| formula | space group | case | method | remark | result |
|---|---|---|---|---|---|
| MnSn(211) | Pnma | - | r²SCAN | - | surface energy 0.7 J/m2 |
| CaMo₃S₄ | P1̄ | - | r²SCAN | - | shear modulus 37 GPa; Young's modulus 90 GPa |
| Li₂MgSiTe₂Se₂ | Pmn2₁ | - | r2SCAN+rVV10 | - | energy of formation -0.9 eV/atom |
| ScHfRu₂(331) | Fm3̄m | - | r²SCAN | - | work function 3.8 eV |
| BaAcSiO3N | Pnma | - | SCAN | - | volume 15 Å³/atom |
| TaNi₁₃Pd₂Al₄ | C2/m | - | r²SCAN | - | net moment 0.1 μB/atom |
| Mg3W2N6 | C2/m | - | r²SCAN | - | volume 11 Å³/atom |
| SnSbSe2S2 | P-3m1 | - | r2SCAN+rVV10 | - | shear modulus 18 GPa; Young's modulus 46 GPa |
| NaLiSc₂Te₄ | R3̄m | - | r2SCAN+rVV10 | - | density 4.83 g/cm³; energy above competing phases 9 meV/atom; cohesive energy 4.04 eV/atom |
| Li₂CdSiTe₄ | C2/m | - | HSE06+D3 | - | calculated least direct gap 0.90 eV; calculated band gap with spin-orbit coupling 0.51 eV; density 5.27 g/cm³; energy above competing phases 121 meV/atom |
| NiPt₂Si₆ | P3̄m1 | - | r²SCAN | - | energy of formation -0.4 eV/atom |
| Nb6Si2O11 | P-3m1 | - | HSE06 | - | calculated band gap 0.8 eV |
| AlB₃C₃ | P6₃22 | elements: metals | r²SCAN | - | energy of the cheapest swap of two unlike atoms 1.85 eV |
| Nb₃Sb | Pm3̄n | O in an interstitial position | MS2 | - | change of the cell's net moment with one O atom added 0.00 μB |
| Ca₆VMo₅O₂₄ | P1̄ | - | r2SCAN+U | the magnetic order is undecided | largest atomic moment 0.62 μB; magnetisation 0.03 T; lead of parallel spins over the best other order 0.0 meV per magnetic atom |
| CaZnWO5 | P21/c | - | r²SCAN | - | volume 15 Å³/atom |
| Fe2CoPt | P4/mmm | - | r²SCAN | - | volume 13 Å³/atom |
| Nb₃S₂ | I4/mmm | - | r2SCAN+D4 | - | energy of formation -0.9 eV/atom |
| NaMg₁₅Hf₁₅VB₆₄ | P6/mmm | - | r²SCAN | - | volume 10 Å³/atom |
| Pt₂ZnAl | P2₁ | - | r2SCAN+rVV10 | - | volume 14 Å³/atom |
| cobalt digermanide (CoGe₂) | I4/mcm | - | r²SCAN | - | energy of formation 0.1 eV/atom |
| AlSbSiO₆(100) | P4₂nm | - | r²SCAN | - | surface energy 1.5 J/m2 |
| NiAs-type magnesium selenide(101̄1) | - | - | r²SCAN | - | surface energy 0.7 J/m2 |
| AgFe₂SnSe₆ | P1̄ | - | PBEsol | - | shear modulus 50 GPa; Young's modulus 129 GPa |